Simulation summary

r2SCAN gives Cu2 Fe1 O8 Ru1 [I4̄, No. 82] a density of 4.910 g/cm³, a mean distance to the nearest neighbour of 1.749 Å, a lattice constant a of 4.524 Å, a lattice constant c of 13.62 Å and a mean distance from the Cu site to its 8 nearest neighbours of 2.437 Å.

r2SCAN predicts that In3 Pd4 Sn3 [P2/c, No. 13] has a density of 9.095 g/cm³, a mean distance to the nearest neighbour of 2.751 Å, a lattice constant a of 5.587 Å, a lattice constant b of 9.140 Å, a lattice constant c of 8.054 Å and a β of the conventional cell of 90.84 °.

PBEsol predicts that CaCe2O4 [Fd-3m] has a density of 5.303 g/cm³, a mean distance to the nearest neighbour of 2.329 Å, a lattice constant a of 9.874 Å and a mean distance from the Ce site to its 6 nearest neighbours of 2.373 Å.

r2SCAN predicts that YInPb2O7 [Imma] has a density of 8.169 g/cm³, a mean distance to the nearest neighbour of 2.180 Å, a lattice constant a of 7.443 Å, a lattice constant b of 7.530 Å, a lattice constant c of 10.59 Å and a mean distance from the Pb site to its 6 nearest neighbours of 2.149 Å.

rev-vdW-DF2 predicts that Br2 Ge1 Pr2 [P3̄m1, No. 164] has a density of 5.448 g/cm³, a mean distance to the nearest neighbour of 3.010 Å, a lattice constant a of 4.265 Å, a lattice constant c of 9.950 Å and a mean distance from the Pr site to its 6 nearest neighbours of 3.012 Å.

PBEsol predicts that Cd1 Cr2 Te4 [Fd3̄m, No. 227] has a density of 6.369 g/cm³, a mean distance to the nearest neighbour of 2.722 Å, a lattice constant a of 11.49 Å and a mean distance from the Te site to its 4 nearest neighbours of 2.730 Å.

r2SCAN+D3(BJ) gives S8 Sn1 Ti3 [R3̄m, No. 166] a density of 3.483 g/cm³, a mean distance to the nearest neighbour of 2.444 Å, a lattice constant a of 6.974 Å, a lattice constant c of 17.62 Å and a mean distance from the Sn site to its 6 nearest neighbours of 2.531 Å.

r2SCAN predicts that Ru1 Y1 [R3̄m, No. 166] has a density of 7.755 g/cm³, a mean distance to the nearest neighbour of 2.831 Å, a lattice constant a of 3.387 Å, a lattice constant c of 12.28 Å and a shortest distance from Ru to another atom of 2.831 Å.

r2SCAN+rVV10 gives NbSnPtTe6 [R3] a density of 7.411 g/cm³, a mean distance to the nearest neighbour of 2.746 Å, a lattice constant a of 7.194 Å, a lattice constant c of 17.58 Å and a mean distance from the Te site to its 3 nearest neighbours of 2.847 Å.

r2SCAN gives Cd1 Cs4 Ge2 Mg1 [C2/m, No. 12] a density of 4.013 g/cm³, a mean distance to the nearest neighbour of 3.275 Å, a lattice constant a of 8.574 Å, a lattice constant b of 11.78 Å, a lattice constant c of 6.666 Å and a β of the conventional cell of 90.09 °.

r2SCAN gives Co5Pt6 [Immm] a density of 15.72 g/cm³, a mean distance to the nearest neighbour of 2.584 Å, a lattice constant a of 3.801 Å, a lattice constant b of 7.048 Å, a lattice constant c of 11.55 Å and a mean distance from the Pt site to its first shell of neighbours of 2.793 Å.

PBEsol gives antiperovskite FeCo₃N (-1.2% [110] uniaxial strain) a density of 8.222 g/cm³, a mean distance to the nearest neighbour of 1.986 Å, a shortest distance from N to its first shell of neighbours of 1.836 Å, a longest distance from N to its first shell of neighbours of 1.847 Å and a mean transverse strain of 0.371 %.

r2SCAN gives Al1 Ni1 O6 Sc2 [R3, No. 146] a density of 4.495 g/cm³, a mean distance to the nearest neighbour of 1.940 Å, a lattice constant a of 5.109 Å, a lattice constant c of 13.31 Å and a mean distance from the Ni site to its 6 nearest neighbours of 1.978 Å.

r2SCAN gives Mn1 Mo1 O4 [P4/nbm, No. 125] (remark: not the ground state) a density of 5.345 g/cm³, a mean distance to the nearest neighbour of 1.883 Å, a lattice constant a of 5.257 Å, a lattice constant c of 4.831 Å and a mean distance from the Mn site to its 8 nearest neighbours of 2.290 Å. Experiment gives Mn1 Mo1 O4 (C2/m) a density of 4.05 g/cm³.

HSE06 predicts that Cd1 Cr2 O8 Sr1 [I4̄m2, No. 119] has a density of 4.179 g/cm³, a mean distance to the nearest neighbour of 1.763 Å, a lattice constant a of 7.319 Å, a lattice constant c of 6.409 Å and a mean distance from the Cd site to its 8 nearest neighbours of 2.492 Å.

r2SCAN gives La4 O8 Pd1 [Cmmm, No. 65] a density of 7.051 g/cm³, a mean distance to the nearest neighbour of 2.137 Å, a lattice constant a of 5.458 Å, a lattice constant b of 12.68 Å, a lattice constant c of 5.376 Å and a mean distance from the Pd site to its 6 nearest neighbours of 1.993 Å.